| Formula | Case | Theory | Remark | Arithmetic mean of the F-Ir ICOHP over added F atoms bonded to 2 Ir [eV] | Mean fluorine–iridium bond order (ICOBI) for added fluorine bound to 2 Ir |
|---|---|---|---|---|---|
| initially bare Ir(100), after adsorbing 20.4 F per nm² | 1.18 nm² cell | r2SCAN+rVV10 | a rebuilt layer, which a real surface needn't reach; from a provisional projection | -2.34 | 0.26 |